Computed values

r2SCAN gives YNiP (space group P-6m2) an interband ε2 at 3 eV of 6.4 and an interband ε2 at 5 eV of 8.6.

r2SCAN+U predicts that Mg2TaMoO6 (space group R3) has an E_above_hull of 25 meV per atom, a calculated density of 6.30 g/cc and an energy of formation including the spin-orbit interaction of -2.844 eV atom⁻¹.

r2SCAN predicts that SrMn3Al9 (space group C2/m) has a N(EF) of 0.38 per eV per atom.

r2SCAN+rVV10 gives C16H14BrNO2S2 (space group P-1) a C–H nearest-neighbor distance of 1.08 Å, a C–N nearest-neighbor distance of 1.16 Å, a C–O nearest-neighbor distance of 1.34 Å, a shortest C–C bond length of 1.37 Å, a C–S nearest-neighbor distance of 1.71 Å and a C–Br nearest-neighbor distance of 1.90 Å.

r2SCAN predicts that Ca6AlN5 (space group P6_3/mcm) has a CBM effective mass of 0.40 m_e.

r2SCAN predicts that YZrGa (space group P4/nmm) has an interband ε2 at 0.5 eV of 49, an interband ε2 at 0.75 eV of 31, an interband ε2 at 1 eV of 24, an interband ε2 at 1.25 eV of 27, an interband ε2 at 1.5 eV of 28 and an interband ε2 at 2 eV of 14.

r2SCAN gives Ti3Rh4In (space group Pmma) a Vzz at the In nucleus of -1.72 ×10²¹ V/m², an asymmetry parameter η of the In EFG tensor of 0.57, an absolute value of the nuclear quadrupole coupling constant of indium of 32.2 MHz and a highest ν_NQR(In) of 5.21 MHz.

r2SCAN predicts that skutterudite NiAs3 has a bulk modulus B0 of 104 GPa.

r2SCAN+U predicts that K2Co2PdO6 (space group C2/m) has an E_above_hull of 0.0 meV per atom and a calculated density of 4.89 g/cc.

r2SCAN predicts that Y3BC3 (space group P4/mmm) has an interband ε2 at 3 eV of 7.8 and an interband ε2 at 5 eV of 6.9.

r2SCAN predicts that Zn2InAl (space group R-3m) has a spectral extent of optical hyperbolicity of 0.00 eV and a mean imaginary dielectric constant ε₂ due to interband transitions at wavelengths of 800 to 2500 nm of 53.

r2SCAN predicts that Y2MnC4 (space group P-1) has an elastic stiffness C44 of 68.0 GPa, an elastic stiffness C55 of 59.2 GPa, an elastic stiffness C66 of 56.2 GPa, an elastic stiffness C14 of 7.8 GPa, an elastic stiffness C15 of -2.5 GPa and an elastic stiffness C16 of 8.9 GPa.